diamond cubic silicon, aluminum on a lattice site neighboring aluminum on a lattice site, in its lowest form at each charge by HSE06 -> defect level E(0/-1) − Ev, hydrostatic strain with ΔV/V₀ = -1.5% 0.469 eV, defect level E(0/-1) − Ev, hydrostatic strain with ΔV/V₀ = +1.5% 0.490 eV, defect level (0/-1) above Ev with -2% biaxial strain in the (001) plane, in the energetically preferred orientation 0.413 eV, defect level (0/-1) above Ev with +2% biaxial strain in the (001) plane, in the energetically preferred orientation 0.354 eV, CTL (0/-1) from the valence band edge at -1% strain, [110] uniaxial loading, most favourable orientation 0.431 eV, CTL (0/-1) from the valence band edge at +1% strain, [110] uniaxial loading, most favourable orientation 0.462 eV
alpha-quartz silicon dioxide, substitutional fluorine impurity at the oxygen site, in its lowest form at each charge by HSE06 (remark: not checked against measurements) -> defect level E(+1/-1) − Ev, hydrostatic strain with ΔV/V₀ = -1.5% 5.192 eV, defect level E(+1/-1) − Ev, hydrostatic strain with ΔV/V₀ = +1.5% 5.186 eV, ε(+1/-1) − E_VBM at -2% biaxial (001) strain 5.217 eV, ε(+1/-1) − E_VBM at +2% biaxial (001) strain 5.162 eV, CTL (+1/-1) from the valence band edge at -1% strain, [100] uniaxial loading, most favourable orientation 5.194 eV, CTL (+1/-1) from the valence band edge at +1% strain, [100] uniaxial loading, most favourable orientation 5.168 eV
4H-silicon carbide, substitutional sulfur impurity at the carbon site, in its lowest form at each charge by HSE06 (remark: not checked against measurements) -> defect level E(+2/+1) − Ev, hydrostatic strain with ΔV/V₀ = -1.5% 2.523 eV, defect level E(+2/+1) − Ev, hydrostatic strain with ΔV/V₀ = +1.5% 2.497 eV, ε(+2/+1) − E_VBM at -2% biaxial (001) strain 2.458 eV, ε(+2/+1) − E_VBM at +2% biaxial (001) strain 2.352 eV, CTL (+2/+1) from the valence band edge at -1% strain, [100] uniaxial loading, most favourable orientation 2.440 eV, CTL (+2/+1) from the valence band edge at +1% strain, [100] uniaxial loading, most favourable orientation 2.454 eV
ferroelectric orthorhombic hafnia, vacant oxygen site neighboring a substitutional silicon impurity at the hafnium site, in its lowest form at each charge by HSE06 (remark: the supercell may bias an open shell's anisotropy; its two charges lie on unlike sites or axes; not checked against measurements) -> defect level E(+1/0) − Ev, hydrostatic strain with ΔV/V₀ = -1.5% 4.491 eV, ε(+1/0) − E_VBM at -2% biaxial (001) strain 4.366 eV, Fermi level above EV at which the stable charge state changes between +1 and 0, at -1% strain under uniaxial stress along [100] 4.274 eV, Fermi level above EV at which the stable charge state changes between +1 and 0, at +1% strain under uniaxial stress along [100] 4.280 eV
alpha-aluminum oxide [No. 167], substitutional fluorine impurity at the oxygen site neighboring a substitutional carbon impurity at the aluminum site, in its lowest form at each charge by HSE06 (remark: the supercell may bias an open shell's anisotropy; not checked against measurements) -> defect level E(+2/+1) − Ev, hydrostatic strain with ΔV/V₀ = -1.5% 4.300 eV, defect level E(+2/+1) − Ev, hydrostatic strain with ΔV/V₀ = +1.5% 4.452 eV, ε(+2/+1) − E_VBM at -2% biaxial (001) strain 4.105 eV, CTL (+2/+1) from the valence band edge at -1% strain, [100] uniaxial loading, most favourable orientation 4.331 eV, CTL (+2/+1) from the valence band edge at +1% strain, [100] uniaxial loading, most favourable orientation 4.388 eV
wurtzite aluminum nitride, substitutional carbon impurity at the nitrogen site, in its lowest form at each charge by HSE06 (remark: not checked against measurements) -> defect level E(+1/0) − Ev, hydrostatic strain with ΔV/V₀ = -1.5% 0.686 eV, defect level E(+1/0) − Ev, hydrostatic strain with ΔV/V₀ = +1.5% 0.720 eV, ε(+1/0) − E_VBM at +2% biaxial (001) strain 0.513 eV, CTL (+1/0) from the valence band edge at -1% strain, [100] uniaxial loading, most favourable orientation 0.777 eV, CTL (+1/0) from the valence band edge at +1% strain, [100] uniaxial loading, most favourable orientation 0.698 eV